DFT results

| formula | symmetry | theory | result |
|---|---|---|---|
| La3RhSe2 | Immm | r²SCAN | heat of formation -1.74 eV atom⁻¹ |
| Ho2Mg | I4/mmm | r²SCAN+rVV10 | cell volume per atom 28.3 A^3/atom |